Calculated properties

At the GGA-PBEsol level, the H adatom on the (110) surface of NiAl in Pm-3m ((5 4 -1) vicinal slab, no reconstruction, steps ∥ [1-11], terraces 10.5 Å across, 1 H/9.9 Å of step, mid-terrace adsorption with 1-fold bonding to terrace Ni) (remark: not checked against measurements; on a coarse k-mesh; may be a saddle) shows an energy above its best site in the terrace's middle (the lower of its 2 distinct values) of 0.27 eV and an energy above its best site in the terrace's middle (the higher of its 2 distinct values) of 0.40 eV.